First-principles data

| formula | symmetry | theory | result |
|---|---|---|---|
| Rb₂AgGdF₆ | Fm-3m | r²SCAN | minimum gadolinium–fluorine bond distance d_min 2.20 angstrom; minimum silver–fluorine bond distance d_min 2.40 angstrom; minimum rubidium–fluorine bond distance d_min 3.25 angstrom |
| La6YMg5 | Cmmm | r²SCAN | minimum lanthanum–magnesium bond distance d_min 3.39 angstrom; minimum lanthanum–yttrium bond distance d_min 3.54 angstrom |